First-principles data

zincite (ZnO), sodium dopant on a zinc site next to a sulfur dopant on an oxygen site, charge +1, atom: Na with 5 O at 2.16 to 2.72 Å, 3 Zn at 2.61 to 2.79 Å and 1 S at 2.68 Å, part of the defect by HSE06 ΔSCF on r2SCAN geometries (remark: such values missed their lab check, which had only other elements) => Na 1s BE shift referenced to the sodium-on-zinc defect with charge -1 1.77 eV
zinc-blende ZnS (F-43m), Cl on S's site next to Na on Zn's site, charge 0, atom: Na with 1 Cl at 2.55 Å and 3 S at 2.56 Å, part of the defect by PBEsol ΔSCF on r2SCAN geometries (remark: such values missed their lab check, which had only other elements) => Na 1s BE shift referenced to the sodium-on-zinc defect with charge -1 0.88 eV